DFT results

BAs (F-43m) (uniaxial tension along [111] superimposed on a constant hydrostatic pressure of 4 GPa, other stress components relaxed, stress and strain relative to the hydrostatic state) was studied in DFT-r2SCAN, where its smallest boron–arsenic separation at maximum stress between atoms that were neighbours at zero strain equals 2.07 angstrom and its d_max(B–As) at peak stress over pairs that are neighbors at zero strain equals 2.38 angstrom.